Simulation summary

[HSE06-D3(BJ)//r2SCAN+rVV10] clean GaSb (110) facet, reaction GaCH3(g) → GaCH3* (adsorption of a growth species), 1.58 nm² cell (remark: not checked against measurements): ΔE_ads (negative when energetically favorable) = -1.86 eV
[HSE06 hybrid DFT] V_O + 2 H near the a-HfO2/a-InGaZn4O7 interface, 0.2 Å into the amorphous HfO2 from interface 1 (remark: one site in one model; shallow levels aren't counted; the passivant doesn't stay bonded at the defect; the defect moves or rebonds away from this site): most stable charge state over the full EF range of the a-InGaZn4O7 bandgap = 4 e
[r2SCAN+rVV10//rev-vdW-DF2] reaction RhCl3* → RhCl2* + Cl* on Si-terminated MnP-type RhSi(011) (axes b < a < c) precovered with 3.8 N(CH3)2 per nm², 1.58 nm² cell (remark: the same calculation in rev-vdW-DF2 missed its lab check on clean surfaces' barriers; the layer rearranges into a higher form than its reference, and a lower one may exist; an adsorbed state may be short-lived; it may split as it lands): forward barrier Ea,fwd, referenced to the adsorbed reactant = 0.25 eV
[r2SCAN+rVV10//rev-vdW-DF2] reaction H2* → 2 H* on Al-terminated θ-CuAl2(001) precovered with 2.7 (Cp) per nm², 1.83 nm² cell (remark: not checked against measurements): reaction energy with each species adsorbed separately = -0.24 eV
[DD-PBE0] an O vacancy holding two H in amorphous In-Ga-Zn oxide (In:Ga:Zn = 3:1:1) (remark: a learned potential made the glass; not checked against measurements): σ of ε(+2/0) over sites = 0.28 eV, σ[ε(+2/0)] over sites, any downhill hops included for each charge state = 0.36 eV
[PBEsol ΔSCF on r2SCAN+rVV10 geometries] clean (0001) surface of cobalt, F atom (bonded to 3 Co of the surface; one of 3 alike) of reacted ClF3 (split into Cl (on Co) and 3 × F (on Co)), coverage 1.19 per nm² (remark: its lab check passed, but had no case like this; other products may be lower): fluorine 1s electron binding energy below the Fermi level after calibration against a single experimental peak = 683.84 eV
[scalar-relativistic PBE0] isolated system of one neutral niobium atom and one neutral bismuth atom, lowest electronic state found, relative to the separate atoms (remark: not checked against measurements; lacks spin-orbit coupling, which matters here): potential energy of interaction with the atoms 1.8 Å apart = 10.86 eV, potential energy of interaction with the atoms 2 Å apart = 3.226 eV, potential energy of interaction with the atoms 2.2 Å apart = -0.433 eV, potential energy of interaction with the atoms 2.4 Å apart = -1.783 eV
[LAK on r2SCAN geometries] a-Ga-Zn-O (cation ratio Ga:Zn = 5:1), O vacancy holding one H (charge 0; as H on metal; the missing O was bonded to 3 Ga; nearest metals Ga at 1.7 Å, Ga at 2.2 Å, Ga at 2.4 Å, Ga at 3.1 Å and Zn at 3.5 Å) (remark: not checked against measurements; a learned potential made the glass; this form is never the stable one in HSE06): square root of the second central moment of the full EPR spectrum due to In, Ga and H hyperfine interactions = 160.3 mT, second-moment width √M2 of the full In, Ga and H ESR hyperfine envelope omitting the nucleus with the largest share of M2 = 8.8 mT, effective fraction of the ~170-atom cell over which the spin is delocalised (participation ratio) = 0.022
[DFT (PBEsol)] wz-Al0.75Sc0.25N with a cation-site In concentration of 8.33%, stress-free, one quasi-random Al32Sc12In4N48 cell: static relative permittivity εr normal to c at constant strain = 9.91, static k value along c at fixed strain = 12.87
[DD-PBE0 on HSE06 geometries] sinoite (Si2N2O), substitutional B on the Si site, charge 0, spin 1/2, about C1 symmetry, nucleus: N with 1 B at 1.70 Å and 2 Si at 1.79 to 1.81 Å, with the most spin: a_iso(¹⁴N) = 32.3 MHz, dipolar hyperfine coupling T of ¹⁴N (A∥ = A_iso + 2T) = 39.5 MHz, e²Qq/h (¹⁴N) = 4.23 MHz, net spin within the atom's Voronoi cell = 0.834 electrons
[r2SCAN+rVV10//rev-vdW-DF2] reaction Ru(acac)3(g) + 3/4 AlH3(N(CH3)3)(g) → Ru(s) + 3/4 AlH3(g) + Hacac(g) + 19/4 C2H4(g) + 2 CO2(g) + 3/4 HCN(g), Hacac: acetylacetone (enol), acac: acetylacetonate (remark: this method missed its lab check, putting depositions too far uphill): ZPE-uncorrected reaction energy (electronic energies only) = 5.83 eV, reaction free energy at 200 °C with each gas at 1 bar = -0.46 eV, reaction free energy at 300 °C with each gas at 1 bar = -1.64 eV, reaction free energy at 400 °C with each gas at 1 bar = -2.80 eV
[RPBE] Ni_4 cluster on TiN(111) with O at 100% of the next-layer N sites, unreacted with the surface (remark: the same calculation in r2SCAN+rVV10 missed its lab check; an idealized termination): energy of the heaped or upright form less the flat-lying form = -0.85 eV
[r2SCAN meta-GGA] hydrogen interstitial (H_i) in a-In-Ga-Zn-O with In:Ga:Zn = 5:1:6, 162-atom sample no. 3 (remark: a learned potential made the glass; not checked against measurements): E_mean over all O sites − E_min (lowest found), charge state +1 = 0.93 eV, standard deviation of the energy over all O sites, charge +1 = 0.40 eV
[HSE06 hybrid DFT] tetragonal (P42/nmc) Hf0.5Zr0.5O2 with Ge on 18.8% of the cation sites, stress-free, one quasi-random Hf13Zr13Ge6O64 cell (remark: not checked against measurements; the tetragonal cell is distorted, and is tetragonal only on average): calculated Eg (counting any defect levels) = 5.55 eV
[r2SCAN meta-GGA] amorphous 2:1:1 indium-gallium-zinc oxide, O atom (neighbours Ga at 2.03 Å (which has 5 O), In at 2.03 Å (4 O), In at 2.27 Å (5 O), In at 2.28 Å (5 O); 2.56 Å from the defect) at an O vacancy holding one H (charge +1; as H on metal; the missing O was bonded to 4 In; nearest metals In at 2.0 Å, In at 2.3 Å, In at 2.5 Å, In at 2.7 Å and In at 3.6 Å) (remark: not checked against measurements; a learned potential made the glass; without the cell's charged background, about 0.2 eV higher per unit of positive charge; with the core hole its sign may differ): initial-state contribution to the O 1s binding energy shift from the average over O atoms in the defect-free film = 0.65 eV, initial-state O 1s core-level shift (CLS) from the same atom's binding energy in the pristine structure = 0.57 eV
[ωB97M-V/SMD//B3LYP-D4 with no outer waters] aqueous [VO(OH)2(H2O)2], trigonal bipyramidal, doublet: HOMO eigenvalue = -9.531 eV, LUMO energy (may be a diffuse state) = 0.626 eV, implicit-solvent free energy of solvation = -160.7 kJ/mol, dipole magnitude = 6.30 D
[rev-vdW-DF2] N_Si in tetragonal MoSi2(110) (Mo/Si termination, site depth 4.5 Å), N relaxes off the site (remark: this method missed its lab check on pure metals): substitution energy of N for Si (N referenced to gas-phase NH3 minus 3/2 H2, Si to solid Si) = 3.82 eV
[DFT-LDA] perovskite-phase SrTiO3 with 1 gallium and 1 tantalum co-substituted for titanium in every 4 formula units, lowest arrangement found, stress-free, space group P4/m, pseudocubic axes a ≤ b ≤ c (remark: the same calculation in r2SCAN+rVV10 missed its lab check; functionals disagree on whether it's polar; omits the quantum motion that keeps real SrTiO3 non-polar): polar soft-mode frequency ωSM along a = 121 cm^-1, frequency of the b-polarised soft phonon = 121 cm^-1, frequency of the soft mode polarized along c = 44 cm^-1, relative contribution of the soft mode to the lattice dielectric constant along a = 0.32, soft-mode dielectric strength normalised to the sum over all polar phonons (E ∥ b) = 0.32, c-axis soft-mode contribution normalized to the c-axis ionic dielectric constant = 0.96
[HSE06 hybrid DFT] wurtzite AlN with Sc on 41.7% of the cation sites, with the dopants confined to every second basal plane, stress-free, Al28Sc20N48 cell (remark: this method missed its lab check): calculated Eg (counting any defect levels) = 4.62 eV
[ωB97M-V//ωB97X-D3(BJ)] the gas-phase dissociation MoCpMe(CO) → MoCpMe + CO (remark: not checked against measurements; a ground state's spin is unsure): D_0 = 1.48 eV
[r2SCAN+rVV10] Al0.67Sc0.33N, layered hexagonal, buckling suppressed by constraint, Ga dopant on 16.7% of cation sites, clamped to the wurtzite phase's (0001) plane at -2% biaxial strain, one quasi-random Al24Sc16Ga8N48 cell (remark: not checked against measurements): a-axis length = 3.204 Å, unit-cell parameter c = 4.703 Å
[ωB97M-V//ωB97X-D3(BJ)] gaseous GaI, name: gallium monoiodide: negative-ion energy change on relaxing from the neutral's geometry = -0.18 eV
[PBEsol + Kubo-Greenwood] Al3Sc (Pm-3m), random distribution of scandium vacancies, 2.9 per 100 lattice sites, or 12% of the Sc sites, atoms at rest, averaged over directions (remark: not checked against measurements): ρ_res = 33.8 μΩ·cm, concentration-normalised residual resistivity of the defects = 12 μΩ cm per % of sites
[r2SCAN+rVV10] polar orthorhombic (Pca21) ZrO2 with Tm on 12.5% of the cation sites and compensating vacancies on 3.12% of the O sites, stress-free, one quasi-random Zr28Tm4O62 cell, single domain, axis 1 the long one and 3 along the polarization as counted from fluorite (remark: not checked against measurements): elastic stiffness constant C11 = 344 GPa, elastic stiffness constant C22 = 389 GPa, elastic stiffness constant C33 = 383 GPa, elastic stiffness constant C23 = 135 GPa, elastic stiffness constant C13 = 110 GPa, elastic stiffness constant C12 = 140 GPa
[BEEF-vdW on rescaled rev-vdW-DF2 geometries] F in place of one Rh atom 2.2 Å below the stepped Rh(211) surface (remark: the same calculation in rev-vdW-DF2 missed its lab check on pure metals): E_f(F_Rh) vs. HF(g) − 0.5 H2(g) and solid Rh = 3.19 eV, seg. energy (ref. like site at depth 4.5 Å, negative favors this site) = -0.30 eV
[ωB97M-V/SMD//B3LYP-D4 with no outer waters] aqueous [Co(O2)(H2O)5]⁺, octahedral, quintet, ligand bound by 1 O; ligand, in any protonation state: peroxide (remark: a ligand is largely a radical, so the oxidation state is only formal): HOMO eigenvalue = -8.764 eV, LUMO energy (may be a diffuse state) = 0.017 eV, implicit-solvent free energy of solvation = -397.5 kJ/mol, dipole moment (origin at the center of mass) = 15.37 D
[DFT (PBEsol)] ZnInGaO4 (R3m), substitutional Co on the Ga site, ordered model, neutral, 2 unpaired electrons: minimum cobalt–oxygen separation r_min = 1.86 Å, Co–O stretching force constant for the nearest O atom = 6.5 eV/Å², Co–O distance (2nd to 4th nearest O atoms) = 1.91 Å, k_stretch(Co–O) for the 2nd–4th closest O atoms to Co = 6.2 eV/Å², Co–O distance (5th nearest O atom) = 1.94 Å, spring constant along the line from cobalt to the 5th closest oxygen atom = 5.5 eV/Å²
[HSE06-D3(BJ)//r2SCAN+rVV10] clean Si0.75Ge0.25(001)-(2×1) surface, pseudomorphically strained to Si (−1.0% strain), reaction PH3(g) → PH2* + H* (dissociative adsorption) at the two atoms of one dimer (bare Ge and bare Ge), 2.36 nm² cell (remark: r2SCAN+rVV10 missed its lab check on barriers; one random arrangement of the alloy; the adsorbed state is at another site): activation barrier from the adsorbed state = 1.24 eV
[rev-vdW-DF2//r2SCAN+rVV10] atomic F adsorbed on bare Si(111), with adatoms and rest atoms (2×2), coverage 0.65 per nm² (remark: the same calculation in r2SCAN+rVV10 missed its lab check; the gap nearly closes, so it's sensitive to the cell and method): binding energy to the surface (negative if bound) = -5.58 eV, adsorption energy using one-half the total energy of free F2 as the zero = -4.40 eV
[DFT (PBEsol)] phosphorus at the coincidence-lattice interface of iridium (111) with the tantalum-terminated (0001) face of WC-type TaN, one solute atom per 1.02 nm², matched at 16:13 surface cells, rotated by 13.9°, TaN strained by 2.7% and 2.7% (remark: the same calculation in r2SCAN missed its lab check; an idealized interface, with no sites tried inside the TaN; the conductor would break within itself first): Rice-Wang embrittlement energy per solute atom, signed negative for embrittlers and positive for cohesion enhancers, solute ending up on the Ir fracture surface = -2.16 eV
[LAK with a full core hole on r2SCAN geometries] a-In-Ga-O (cation ratio In:Ga = 3:1), O atom (neighbours Ga at 1.92 Å (which has 5 O), Ga at 1.95 Å (5 O), In at 2.11 Å (5 O)), defect-free, quenched sample 1, 1 eV broadening, energy scale calibrated to ZnO's measured peak (remark: not checked against measurements; a learned potential made the glass): O K-edge XAS peak cross-section (1st of 3 peaks) = 0.97 Mb, σ_abs at O K-edge peak 2 of 3 = 0.50 Mb, O K-edge XANES peak cross-section (peak 3 of 3) = 0.69 Mb
[ωB97X-D3(BJ)] gaseous PCl4⁺, singlet, cation of: phosphorus tetrachloride: zero-point energy correction = 0.227 eV, minimum harmonic frequency ω_min = 173 cm^-1, highest harmonic vibrational frequency = 691 cm^-1